- amorphous In-Ga oxide (In:Ga = 1:5), metal with a share of the trapped electrons at an O vacancy holding one H (charge -1; with two electrons trapped on metals): HSE06 ΔSCF on r2SCAN geometries (remark: not checked against measurements; a learned potential made the glass; without the cell's charged background, about 0.2 eV higher per unit of positive charge; some sites may ionize in a larger cell; some sites include a lasting rearrangement of the glass; most sites are probably less stable than at charge +1) mean In 3d core-level binding-energy shift over 13 In sites (relative to the In mean in the defect-free film) -0.55 eV, In 3d binding energy minus its mean value in the defect-free film (minimum over 13 In sites) -1.13 eV, In 3d core-level binding energy shift relative to the In average in the defect-free film (maximum over 13 sites where the atom is In) -0.01 eV
- InGaZnO$_4$ (amorphous), In atom (with a share of the trapped electrons; neighbours O at 2.08, 2.17 and 2.26 Å; nearest metal Ga at 2.64 Å; 1.57 Å from the defect) at an O vacancy with one H 2.2 Å away (charge -1; as H on metal; the missing O was bonded to 1 In, 1 Ga and 1 Zn; the metals nearest to the vacant site are In at 1.6 Å, Ga at 1.7 Å, Zn at 2.5 Å, Zn at 2.7 Å and Ga at 3.7 Å): r2SCAN ΔSCF (remark: not checked against measurements; a learned potential made the glass; metals trap two of the electrons, and in HSE06 such forms are almost never as stable as charge +1; without the cell's charged background, about 0.2 eV higher per unit of positive charge) In 3d core-level binding energy shift relative to the In average in the defect-free film -0.06 eV
- amorphous indium gallium zinc oxide with an atomic ratio of In:Ga:Zn = 2:1:1, In atom (with a share of the trapped electrons; neighbours O at 2.10, 2.10, 2.21, 2.32 and 2.33 Å; nearest metal In at 2.89 Å; 2.29 Å from the defect) at an O vacancy (charge 0; the missing O was bonded to 3 In and 1 Zn; nearest metals In at 1.8 Å, Zn at 2.1 Å, In at 2.3 Å, In at 2.3 Å and Ga at 3.3 Å): HSE06 ΔSCF on r2SCAN geometries (remark: not checked against measurements; a learned potential made the glass) In 3d core-level binding energy shift relative to the In average in the defect-free film -0.30 eV
- zinc blende indium monophosphide, complex formed by a Sn atom occupying an In lattice site and a C atom occupying a P lattice site (Sn$_\text{In}$–C$_\text{P}$), charge 0, atom: In with 1 C at 2.27 Å and 3 P at 2.59 to 2.60 Å, 2.3 Å from the defect: r2SCAN ΔSCF (remark: such values missed their lab check, which had only other elements; one k-point can split like atoms by about 0.3 eV) change in indium 3d binding energy from its perfect-crystal value -0.13 eV, initial-state contribution to the In 3d core-level shift relative to the perfect crystal -0.16 eV, final-state contribution to the In 3d core-level shift relative to the perfect crystal 0.03 eV